[r2SCAN on r2SCAN+rVV10 geometries] a free-standing (001) film of 6 cation layers cut from antipolar orthorhombic (Pbca) ZrO2, indexed on a 10.1 × 5.3 × 5.1 Å cell, bare, doped with 2 Gd for Zr and 1 O vacancy per 53 Å² cell, dopants in the middle layers (remark: not checked against measurements; the doped film is only metastable; includes a rearrangement of a face): dopant formation energy with bixbyite Gd₂O₃ as source and monoclinic ZrO₂ as sink = 0.266 eV per Gd, absolute change in vacuum-level offset upon doping = 0.42 eV